When Pt at the Al position (site 2 of 2) in D022 TiAl₃ [I4/mmm, #139] (1 in 27) is calculated with r2SCAN, the mean density of states in a window of roughly ±0.4 eV centred on EF is 0.500 states/eV per atom.
We ran HISS on a neutral Ir-on-Ni antisite in intermetallic IrNiCu₂Al₄ [Cmm2, #35] (32-atom cell) and found that its mean density of states in a window of roughly ±0.4 eV centred on EF is 0.179 states/eV per atom.
When PdCu2Ag6 [Immm] is calculated with optB86b-vdW, the mean density of states in a window of roughly ±0.4 eV centred on EF is 0.272 states/eV per atom.
When Ti at the Sn position in intermetallic Cu₃Sn [P6₃/mmc, #194] (1 in 6) is calculated with HSE06, the mean density of states in a window of roughly ±0.4 eV centred on EF is 0.283 states/eV per atom.